First-principles data

| crystal | symmetry | theory | average DOS within approximately ±0.4 eV of the Fermi level [states/eV per atom] | spin polarization near the Fermi level [%] | largest local magnetic moment (spin contribution) [Bohr magnetons] |
|---|---|---|---|---|---|
| AgFeRh4Ga2 | P4/mmm | MS1 | 0.495 | -10.18 | 3.328 |